Calculated properties

crystal, method, average Bader charge of Ag [e], average Bader charge of Sn [e]
"Ag₀.₉₁₇Sn₀.₀₈₃ (fcc, random solid solution)", DFT (r2SCAN), -0.02, 0.26